Calculated properties

gaseous Nb(O)HEt2, name: diethylhydridooxoniobium by ωB97M-V//ωB97X-D3(BJ) (remark: not checked against measurements) → vertical ionization energy 8.94 eV, adiabatic ionization energy (the cation is rearranged) 7.06 eV, adiabatic electron affinity (the anion is rearranged) 0.83 eV, anion vertical detachment energy (the anion is rearranged) 1.27 eV